Computed values

Q: What does DFT (r2SCAN) give for CdIrTeO6 in P-31c?
A: The saturation magnetization is 0.10 T.

Task: estimate the r2SCAN+rVV10 result for Cs4PtH6 in Im-3m.
Answer: saturation magnetization 0.052 T and spin polarization at the Fermi level 70 %

Q: What does DFT (r2SCAN) give for CoCrIr2 in Pmmn?
A: The saturation magnetization is 0.15 T and the spin polarization at the Fermi level is -41 %.

Task: estimate the r2SCAN+U result for Gd3MoO7 in Pnma.
Answer: saturation magnetization 0.63 T

Task: estimate the DFT (r2SCAN) result for CrCu3O16P4 in Pm.
Answer: saturation magnetization 0.12 T

Task: estimate the r2SCAN+U result for Cu3F9Rh in Cc.
Answer: saturation magnetization 0.071 T

Task: estimate the DFT (r2SCAN) result for CeLi3S3 in R-3.
Answer: saturation magnetization 0.080 T

Q: What does DFT (r2SCAN) give for Cu2Ni15Sc2 in R-3m?
A: The saturation magnetization is 0.35 T and the spin polarization at the Fermi level is -67 %.

Task: estimate the DFT (r2SCAN) result for Ca12AgZn6 in Im-3.
Answer: saturation magnetization 0.00 T

Q: What does r2SCAN+rVV10 give for I4N2Rb5 in P2/m?
A: The saturation magnetization is 0.028 T.

Q: What does DFT (r2SCAN) give for Pt8Rh in I4/mmm?
A: The saturation magnetization is 0.42 T and the spin polarization at the Fermi level is -26 %.

Task: estimate the DFT (r2SCAN) result for O8P2PaRb2 in P-3.
Answer: saturation magnetization 0.048 T

Task: estimate the r2SCAN+U+rVV10 result for Cu2NpI6 in C2/m.
Answer: saturation magnetization 0.10 T and spin polarization at the Fermi level 71 %

Task: estimate the DFT (r2SCAN) result for AlCr2Na3Se6 in C2/m.
Answer: saturation magnetization 0.28 T

Q: What does r2SCAN+U+rVV10 give for KCu6Cl12 in R-3?
A: The saturation magnetization is 0.14 T and the spin polarization at the Fermi level is -100 %.

Q: What does r2SCAN+U give for Mo2O13P3 in C2/c?
A: The saturation magnetization is 0.041 T.

Q: What does r2SCAN+U give for Ag2CuF4 in Cmmm?
A: The saturation magnetization is 0.10 T.

Q: What does r2SCAN+rVV10 give for Cl6HgPuRb2 in P-1?
A: The saturation magnetization is 0.14 T.

Q: What does r2SCAN+rVV10 give for AsBaClYb in R3m?
A: The saturation magnetization is 0.006 T and the spin polarization at the Fermi level is -77 %.

Task: estimate the DFT (r2SCAN) result for Al8Fe4Y in I4/mmm.
Answer: saturation magnetization 0.43 T and spin polarization at the Fermi level -45 %

Q: What does r2SCAN+rVV10 give for C14H10CuN6O4 in Cc?
A: The saturation magnetization is 0.031 T.

Task: estimate the DFT (r2SCAN) result for Na2MnInSe4 in P2/m.
Answer: saturation magnetization 0.26 T and spin polarization at the Fermi level 100 %

Q: What does r2SCAN+U give for ClF2Pu in Cmcm?
A: The saturation magnetization is 0.83 T.

Q: What does r2SCAN+rVV10 give for Bi4Ca2Sc3 in P21/c?
A: The saturation magnetization is 0.047 T and the spin polarization at the Fermi level is 94 %.